Simulation summary

When Bi4 Br2 Cl1 I1 S4 [Fmm2] is calculated with r2SCAN+D3(BJ) (remark: doubtful: the cell and its end members may not have kept one structure), the excess enthalpy over a mechanical mixture of Pmm2 Bi2S2BrI and Pmm2 Bi2S2BrCl is 6.139 meV atom⁻¹.